Calculated properties

crystal & symmetry & method & result \\
\hline
I8 Na6 Sr1 & Fm$\bar{3}$m, cubic & r2SCAN+rVV10 & shortest Na–I distance 3.21 Å; shortest Sr–I distance 3.26 Å \\
Y2Pt8P & Amm2 & DFT-r2SCAN & density of states at the Fermi energy including spin-orbit interaction 0.41 per eV per atom; cohesive energy including spin-orbit coupling 5.71 eV atom⁻¹ \\